Computed values

With r2SCAN ΔSCF on r2SCAN+rVV10 geometries, we obtain for a Zn atom (in C2H5Zn; bonded to C, and to 2 O of the surface) of reacted ZnEt2 (split into C2H5Zn (on O) and C2H5 (on Zn)) on hydroxyl-covered wurtzite-type ZnO(0001) bearing 5.6 bridge-bonded OH groups per square nanometer (surface coverage 0.92 nm⁻²) (remark: its lab check passed, but had no case like this; the slab has an unscreened polarization field; the slab's own field lowers the top's lines by roughly 0.2 eV against the substrate's; other products may be lower) a binding energy offset of the zinc 2p3/2 photoemission peak from the substrate's own peak of 0.73 eV and a Zn 2p3/2 core-level shift excluding final-state screening, relative to the same line of the substrate of 0.61 eV.